Relaxed structures from a DFT study of interstitial H at the Ga core of the perfect 60° dislocation in GaAs (F-43m)

They can include metastable forms and reference structures, such as a clean host or a free molecule. Learned potentials proposed many of the starting structures, and made any amorphous part.

The defect in the dipole's cell (As288Ga288H, charge -3), relaxed in r2SCAN:
577
Lattice="18.9511 -19.7375 -0.8986 22.6495 19.7375 0.508 0 0 16.0337" pbc="T T T"
As 24.805 -0.426 -0.184
Ga 27.033 0.497 -0.217
As 23.015 -3.707 0.018
Ga 18.333 -2.884 0.003
Ga 25.325 -2.86 0.021
Ga 23.177 -6.168 0.142
As 16.097 -3.76 0.088
As 20.647 -16.856 0.198
Ga 23.023 -16.023 0.199
As 23.188 -13.555 0.232
As 25.607 -10.268 0.23
Ga 20.919 -9.455 0.222
As 20.869 -6.994 0.164
As 27.96 -6.907 0.205
Ga 16.26 -6.203 0.224
As 30.341 -3.414 0.17
Ga 16.101 -16.051 0.255
As 16.263 -13.593 0.322
Ga 25.552 -12.757 0.25
Ga 18.564 -12.749 0.262
As 18.615 -10.292 0.266
Ga 27.954 -9.421 0.27
Ga 30.306 -5.958 0.264
Ga 14.057 -9.497 0.385
As 14.006 -7.071 0.39
Ga 11.646 -3.028 0.414
As 11.142 -0.652 0.386
As 11.776 -10.308 0.513
Ga 32.903 -2.718 0.454
Ga 9.472 -6.381 0.622
As 40.463 -0.44 0.616
As 33.519 -0.302 0.606
Ga 35.922 0.425 0.629
As 7.16 -7.061 0.729
As 9.472 -3.995 0.742
As 36.445 2.857 0.824
Ga 5.176 -2.854 0.872
Ga 1.218 0.442 1.023
Ga 32.131 3.931 1.014
Ga 34.427 7.017 0.959
As 5.723 -0.438 1.067
Ga 8.143 0.332 1.065
As 8.825 2.747 1.137
As 32.119 6.331 1.074
Ga 29.811 10.263 1.175
As 29.883 3.129 1.269
Ga 11.357 3.458 1.268
As 11.314 6.01 1.252
Ga 13.651 6.934 1.33
Ga 27.571 7.048 1.296
As 13.656 9.454 1.273
As 27.52 9.48 1.287
Ga 16.006 10.273 1.341
As 16.07 12.755 1.328
Ga 25.33 13.598 1.344
As 18.404 6.147 1.418
As 25.312 6.179 1.389
Ga 20.713 6.975 1.422
As 20.669 9.438 1.382
Ga 22.975 10.275 1.363
As 23.031 12.734 1.379
Ga 18.43 13.556 1.381
As 18.639 16.017 1.424
As 25.51 16.049 1.414
Ga 21.009 16.862 1.445
As 14.441 -0.547 1.549
As 16.249 2.834 1.474
As 23.217 2.857 1.547
Ga 18.556 3.681 1.511
Ga 25.465 3.729 1.476
Ga 16.669 0.384 1.677
As 21.356 -0.441 1.775
As 28.282 -0.352 1.822
Ga 23.62 0.413 1.78
As 19.517 -3.72 2.029
Ga 21.795 -2.882 1.994
Ga 30.302 0.882 2.045
As 26.612 -3.646 2.07
Ga 14.93 -2.935 2.074
Ga 28.97 -2.753 2.122
As 17.203 -16.885 2.243
Ga 19.531 -16.025 2.211
Ga 22.033 -12.733 2.238
As 22.09 -10.267 2.228
Ga 24.421 -9.445 2.225
As 17.414 -7.021 2.228
As 24.389 -6.972 2.163
Ga 19.692 -6.175 2.161
Ga 26.719 -6.12 2.187
As 19.706 -13.566 2.257
Ga 15.162 -12.748 2.344
As 29.118 -10.308 2.294
Ga 17.472 -9.469 2.276
As 31.477 -6.877 2.301
As 15.19 -10.309 2.374
Ga 12.864 -6.278 2.412
Ga 33.865 -6.128 2.426
As 12.749 -3.863 2.398
As 34.045 -3.658 2.45
Ga 10.63 -9.541 2.542
Ga 36.477 -2.867 2.535
As 10.609 -7.137 2.598
As 37.047 -0.444 2.597
Ga 39.399 0.412 2.628
Ga 32.619 0.687 2.688
Ga 6.074 -6.21 2.755
Ga 8.464 -3.096 2.788
As 6.162 -3.776 2.851
Ga 35.435 3.76 2.86
As 35.525 6.19 2.945
As 2.291 -0.41 3.026
As 33.15 3.059 3.002
As 9.054 -0.728 3.092
Ga 4.661 0.439 3.066
As 5.207 2.869 3.101
Ga 7.653 3.625 3.135
Ga 30.987 7.083 3.113
As 7.759 6.118 3.161
Ga 10.138 6.902 3.235
As 30.959 9.494 3.156
As 12.666 2.708 3.312
As 28.713 6.275 3.292
Ga 12.489 10.336 3.257
Ga 26.388 10.314 3.29
As 26.422 12.751 3.329
Ga 13.146 0.236 3.431
Ga 14.987 3.639 3.433
Ga 28.813 3.846 3.364
As 14.876 6.126 3.361
As 21.88 6.154 3.433
Ga 17.208 6.965 3.406
Ga 24.164 6.995 3.393
As 17.181 9.44 3.358
As 24.111 9.45 3.361
Ga 19.511 10.26 3.383
As 19.576 12.724 3.386
Ga 21.904 13.563 3.389
As 22.11 16.021 3.442
Ga 24.44 16.896 3.431
As 19.765 2.855 3.542
As 26.613 2.897 3.487
Ga 22.047 3.695 3.53
As 17.887 -0.449 3.729
Ga 20.148 0.405 3.732
As 24.845 -0.424 3.817
Ga 27.1 0.477 3.815
As 23.018 -3.705 4.026
Ga 18.332 -2.885 4.011
Ga 25.331 -2.861 4.039
As 16.096 -3.761 4.096
As 20.649 -16.856 4.209
Ga 23.024 -16.023 4.209
As 23.188 -13.555 4.242
As 25.607 -10.268 4.239
Ga 20.921 -9.454 4.23
As 20.871 -6.993 4.172
As 27.961 -6.906 4.218
Ga 16.259 -6.204 4.233
Ga 23.179 -6.166 4.152
As 30.358 -3.421 4.196
Ga 16.111 -16.05 4.266
As 16.27 -13.592 4.331
Ga 25.552 -12.758 4.259
Ga 18.569 -12.748 4.27
As 18.618 -10.291 4.274
Ga 27.954 -9.42 4.28
Ga 30.31 -5.962 4.277
Ga 14.054 -9.5 4.395
As 14.005 -7.073 4.398
Ga 11.646 -3.025 4.422
Ga 32.934 -2.754 4.449
As 11.141 -0.65 4.394
As 11.773 -10.315 4.523
Ga 9.472 -6.376 4.629
As 33.664 -0.377 4.57
As 40.468 -0.439 4.633
Ga 36.014 0.412 4.617
As 7.16 -7.053 4.734
As 9.472 -3.991 4.75
As 36.461 2.855 4.838
Ga 5.175 -2.855 4.88
Ga 1.221 0.442 5.036
Ga 34.417 7.007 4.977
As 5.718 -0.437 5.075
Ga 8.14 0.332 5.073
As 8.823 2.747 5.146
Ga 32.085 3.898 5.07
As 32.11 6.307 5.091
Ga 29.81 10.273 5.179
Ga 11.357 3.458 5.277
As 11.314 6.01 5.261
Ga 13.651 6.934 5.34
Ga 27.549 7.096 5.278
As 13.656 9.453 5.285
As 27.509 9.514 5.278
As 16.071 12.752 5.342
As 29.891 2.983 5.364
As 18.404 6.149 5.427
As 25.312 6.17 5.389
Ga 20.714 6.976 5.43
As 20.67 9.439 5.39
Ga 16.007 10.271 5.353
Ga 22.976 10.277 5.37
As 23.029 12.736 5.387
Ga 18.43 13.553 5.391
Ga 25.331 13.594 5.35
As 18.643 16.014 5.437
As 25.508 16.046 5.421
As 16.25 2.836 5.482
As 23.216 2.858 5.548
Ga 18.557 3.683 5.518
Ga 25.474 3.712 5.492
Ga 21.012 16.863 5.455
As 14.442 -0.545 5.558
Ga 16.67 0.385 5.686
As 21.353 -0.442 5.768
Ga 23.615 0.413 5.767
As 28.318 -0.347 5.856
As 19.516 -3.72 6.036
Ga 21.794 -2.883 6
As 26.607 -3.654 6.082
Ga 14.931 -2.933 6.082
Ga 28.957 -2.731 6.129
Ga 19.531 -16.027 6.223
Ga 22.032 -12.735 6.247
As 22.088 -10.27 6.237
Ga 24.418 -9.448 6.234
As 17.415 -7.02 6.236
As 24.384 -6.978 6.171
Ga 19.692 -6.174 6.169
Ga 26.711 -6.121 6.199
As 17.203 -16.887 6.257
As 19.705 -13.567 6.267
As 29.118 -10.305 6.304
Ga 17.473 -9.469 6.284
As 31.477 -6.87 6.317
Ga 15.165 -12.748 6.352
As 15.192 -10.308 6.383
Ga 12.867 -6.274 6.42
Ga 33.865 -6.123 6.441
As 12.75 -3.859 6.406
Ga 10.632 -9.532 6.549
As 34.046 -3.655 6.473
Ga 36.477 -2.865 6.545
As 10.611 -7.13 6.606
As 37.051 -0.446 6.63
Ga 39.398 0.41 6.648
Ga 32.667 0.597 6.564
Ga 30.302 0.799 6.611
Ga 6.074 -6.209 6.763
Ga 8.464 -3.095 6.797
As 6.162 -3.775 6.86
Ga 35.427 3.755 6.874
As 2.29 -0.411 7.04
As 33.165 3.006 7.008
As 35.532 6.187 6.953
As 9.053 -0.727 7.101
Ga 4.66 0.439 7.077
As 5.207 2.868 7.111
Ga 7.653 3.626 7.144
Ga 30.974 7.103 7.11
As 7.76 6.119 7.17
Ga 10.138 6.904 7.244
As 30.96 9.512 7.16
As 12.667 2.709 7.321
Ga 28.774 3.971 7.279
As 28.676 6.371 7.275
Ga 12.488 10.342 7.268
Ga 26.389 10.313 7.303
As 26.422 12.75 7.34
Ga 13.146 0.236 7.44
Ga 14.988 3.64 7.442
As 14.877 6.127 7.37
As 21.883 6.153 7.439
Ga 17.209 6.966 7.416
Ga 24.169 6.994 7.394
As 17.181 9.441 7.37
As 24.112 9.45 7.368
Ga 19.512 10.261 7.392
As 19.576 12.725 7.397
Ga 21.904 13.563 7.399
Ga 24.439 16.894 7.441
As 19.766 2.856 7.548
As 26.628 2.88 7.486
Ga 22.048 3.693 7.534
As 22.108 16.022 7.455
As 17.893 -0.447 7.736
Ga 20.157 0.406 7.736
As 24.778 -0.431 7.814
Ga 27.035 0.416 7.791
As 23.01 -3.712 8.034
Ga 18.333 -2.883 8.019
Ga 25.317 -2.859 8.041
As 16.098 -3.758 8.104
As 20.648 -16.858 8.219
Ga 23.023 -16.023 8.219
As 25.608 -10.266 8.248
Ga 20.918 -9.456 8.239
As 20.867 -6.997 8.181
As 27.964 -6.899 8.226
Ga 16.262 -6.2 8.241
Ga 23.174 -6.17 8.16
As 30.361 -3.39 8.199
Ga 16.101 -16.054 8.277
As 16.267 -13.596 8.34
As 23.189 -13.555 8.251
Ga 18.566 -12.751 8.28
Ga 25.552 -12.756 8.268
As 18.615 -10.293 8.283
Ga 27.955 -9.414 8.289
Ga 30.308 -5.934 8.289
Ga 14.06 -9.491 8.402
As 14.008 -7.066 8.406
Ga 11.647 -3.024 8.431
As 11.141 -0.649 8.402
As 11.78 -10.298 8.529
Ga 32.953 -2.693 8.462
Ga 9.473 -6.375 8.638
As 33.621 -0.318 8.617
Ga 35.972 0.395 8.644
As 7.16 -7.052 8.744
As 40.463 -0.439 8.655
As 9.473 -3.99 8.759
As 36.456 2.841 8.847
Ga 5.175 -2.855 8.89
Ga 32.107 3.949 9.039
Ga 34.428 7.028 8.977
As 5.718 -0.438 9.085
Ga 8.14 0.332 9.082
Ga 1.217 0.44 9.051
Ga 30.275 0.88 9.142
As 32.121 6.349 9.082
As 8.824 2.747 9.154
Ga 29.81 10.274 9.189
As 29.831 3.256 9.303
Ga 11.358 3.459 9.285
As 11.314 6.011 9.27
Ga 13.652 6.936 9.349
Ga 27.545 7.099 9.305
As 13.656 9.456 9.295
As 27.509 9.518 9.3
As 18.406 6.149 9.435
As 25.309 6.172 9.397
Ga 20.717 6.976 9.437
As 20.671 9.439 9.399
Ga 16.006 10.276 9.364
Ga 22.978 10.276 9.378
As 23.03 12.735 9.396
As 16.068 12.758 9.359
Ga 18.429 13.557 9.403
Ga 25.331 13.593 9.361
As 25.508 16.046 9.432
As 16.252 2.835 9.49
Ga 18.559 3.682 9.526
Ga 25.472 3.713 9.465
As 18.636 16.017 9.453
Ga 21.007 16.863 9.468
As 14.445 -0.545 9.566
As 23.215 2.859 9.555
Ga 16.674 0.385 9.694
As 21.345 -0.443 9.785
Ga 23.604 0.413 9.782
As 28.274 -0.285 9.853
As 19.513 -3.721 10.045
Ga 21.791 -2.883 10.008
As 26.614 -3.63 10.082
Ga 14.931 -2.933 10.09
Ga 28.954 -2.665 10.118
Ga 19.528 -16.027 10.232
As 22.089 -10.268 10.245
Ga 24.42 -9.443 10.242
As 17.413 -7.023 10.245
As 24.389 -6.97 10.179
Ga 19.69 -6.177 10.177
Ga 26.716 -6.103 10.203
As 17.2 -16.888 10.265
As 19.705 -13.567 10.276
Ga 22.032 -12.733 10.255
As 29.119 -10.304 10.311
Ga 17.469 -9.472 10.292
As 31.475 -6.862 10.324
Ga 15.153 -12.755 10.357
As 15.188 -10.314 10.39
Ga 12.867 -6.274 10.428
As 12.75 -3.859 10.414
Ga 33.86 -6.104 10.455
As 34.031 -3.633 10.493
Ga 10.631 -9.533 10.557
As 10.611 -7.13 10.615
Ga 36.463 -2.86 10.561
Ga 32.315 0.66 10.55
As 37.03 -0.441 10.654
Ga 39.382 0.409 10.668
Ga 6.075 -6.21 10.774
Ga 8.465 -3.095 10.806
As 6.163 -3.776 10.869
Ga 35.39 3.736 10.864
As 33.11 3.003 10.994
As 35.517 6.175 10.954
As 9.056 -0.727 11.108
As 2.288 -0.413 11.053
Ga 4.659 0.438 11.088
As 5.207 2.868 11.12
Ga 30.977 7.099 11.116
Ga 7.653 3.626 11.153
As 7.76 6.119 11.178
As 30.959 9.508 11.17
As 12.668 2.709 11.329
Ga 28.757 3.948 11.334
As 28.682 6.355 11.302
Ga 10.139 6.906 11.252
Ga 12.488 10.348 11.276
Ga 26.389 10.316 11.32
Ga 13.148 0.236 11.448
As 14.878 6.127 11.378
As 21.882 6.154 11.45
Ga 17.21 6.966 11.424
Ga 24.167 6.994 11.402
As 17.182 9.442 11.379
As 24.112 9.45 11.377
Ga 19.513 10.261 11.401
As 19.576 12.725 11.407
As 26.423 12.751 11.353
Ga 21.905 13.562 11.408
As 26.597 2.911 11.497
Ga 14.99 3.64 11.45
Ga 22.048 3.695 11.54
As 22.107 16.02 11.465
Ga 24.439 16.892 11.452
As 19.766 2.854 11.558
As 17.89 -0.449 11.749
As 24.809 -0.416 11.822
Ga 20.152 0.405 11.75
Ga 27.058 0.479 11.804
As 23.013 -3.705 12.041
Ga 18.332 -2.884 12.028
Ga 25.321 -2.849 12.04
As 16.096 -3.761 12.113
H 30.629 0.208 12.072
As 20.646 -16.858 12.228
Ga 23.023 -16.023 12.227
Ga 20.918 -9.455 12.246
As 20.869 -6.995 12.189
As 27.96 -6.899 12.23
Ga 16.26 -6.203 12.249
Ga 23.176 -6.166 12.166
As 30.343 -3.384 12.197
Ga 16.091 -16.053 12.277
As 16.263 -13.595 12.345
As 23.188 -13.555 12.259
Ga 18.563 -12.75 12.286
Ga 25.552 -12.756 12.276
As 18.615 -10.293 12.29
As 25.607 -10.266 12.256
Ga 27.954 -9.414 12.295
Ga 30.301 -5.929 12.292
Ga 14.056 -9.497 12.409
As 14.006 -7.071 12.414
Ga 11.647 -3.025 12.44
As 11.143 -0.649 12.41
As 11.775 -10.309 12.536
Ga 32.909 -2.657 12.472
Ga 9.473 -6.376 12.647
As 33.49 -0.245 12.574
Ga 35.882 0.418 12.626
As 40.455 -0.44 12.667
As 7.161 -7.054 12.754
As 9.473 -3.991 12.768
As 36.439 2.848 12.842
Ga 5.177 -2.857 12.899
Ga 32.105 3.931 13.03
Ga 34.422 7.015 12.98
As 5.723 -0.439 13.092
Ga 8.144 0.331 13.09
Ga 1.212 0.441 13.062
As 32.113 6.332 13.093
As 8.825 2.747 13.162
Ga 29.811 10.272 13.199
As 29.87 3.109 13.28
Ga 11.358 3.458 13.293
As 11.315 6.011 13.277
Ga 27.552 7.097 13.323
As 13.657 9.456 13.3
As 27.511 9.515 13.317
As 18.407 6.147 13.444
As 25.309 6.184 13.411
Ga 13.652 6.936 13.356
Ga 20.717 6.974 13.447
As 20.672 9.437 13.408
Ga 16.006 10.278 13.372
Ga 22.978 10.274 13.388
As 23.032 12.733 13.404
As 16.068 12.761 13.364
Ga 18.429 13.558 13.412
Ga 25.333 13.59 13.373
As 25.511 16.043 13.441
Ga 30.318 0.725 13.546
As 16.252 2.834 13.5
Ga 18.56 3.681 13.536
Ga 25.452 3.73 13.481
As 18.634 16.018 13.462
Ga 21.004 16.862 13.477
As 14.443 -0.546 13.575
As 23.207 2.859 13.568
Ga 16.672 0.384 13.705
As 21.355 -0.441 13.797
Ga 23.618 0.414 13.788
As 28.205 -0.336 13.888
Ga 21.794 -2.882 14.017
As 19.516 -3.72 14.054
As 26.598 -3.653 14.089
Ga 14.93 -2.935 14.099
Ga 28.934 -2.713 14.125
Ga 19.522 -16.029 14.237
Ga 24.417 -9.448 14.249
As 24.383 -6.977 14.187
Ga 19.692 -6.175 14.186
Ga 26.71 -6.122 14.21
As 17.189 -16.888 14.268
As 19.701 -13.569 14.283
Ga 22.029 -12.735 14.263
As 22.086 -10.271 14.253
As 29.119 -10.304 14.318
Ga 17.471 -9.47 14.3
As 17.414 -7.022 14.253
As 31.476 -6.865 14.322
Ga 15.158 -12.751 14.365
As 15.189 -10.311 14.398
Ga 12.865 -6.277 14.437
As 12.75 -3.862 14.423
Ga 33.859 -6.099 14.456
As 34.024 -3.621 14.483
Ga 10.63 -9.54 14.565
As 10.61 -7.136 14.623
Ga 36.456 -2.854 14.566
As 36.974 -0.426 14.636
Ga 39.35 0.411 14.666
Ga 32.451 0.672 14.683
Ga 6.075 -6.213 14.783
Ga 8.464 -3.097 14.815
As 6.163 -3.778 14.878
Ga 35.415 3.751 14.871
As 33.138 3.03 15.001
As 35.522 6.184 14.963
As 9.055 -0.729 15.117
As 2.297 -0.413 15.054
Ga 4.666 0.439 15.093
As 5.21 2.869 15.127
Ga 30.982 7.089 15.127
Ga 7.655 3.627 15.16
As 7.761 6.119 15.186
As 30.957 9.499 15.18
As 12.667 2.707 15.337
Ga 28.776 3.879 15.288
As 28.701 6.299 15.301
Ga 10.139 6.905 15.259
Ga 12.489 10.345 15.281
Ga 26.393 10.308 15.337
As 14.877 6.125 15.385
Ga 17.209 6.963 15.431
Ga 24.166 6.997 15.417
As 17.182 9.438 15.384
As 24.112 9.451 15.39
Ga 19.512 10.259 15.408
As 19.578 12.723 15.413
As 26.424 12.746 15.365
Ga 21.906 13.56 15.415
Ga 13.145 0.234 15.456
As 26.591 2.916 15.506
Ga 14.988 3.639 15.458
As 21.883 6.153 15.461
As 22.111 16.018 15.469
Ga 24.441 16.894 15.457
As 19.766 2.855 15.57
Ga 22.048 3.694 15.556
As 17.894 -0.448 15.757
Ga 20.158 0.406 15.76
